[HSE] B substituting for the Ge atom at a dangling-bond site (three Ge back bonds) near the HfO2/Ge(001) interface, 0.6 Å into the Ge from interface 2, the lower (001) face of Ge against HfO2 (remark: one site in one model; not checked against measurements): passivation reaction energy (negative if exothermic) exchanging atoms with α-rhombohedral B and Ge (Fermi level at mid-gap of Ge) = 1.47 eV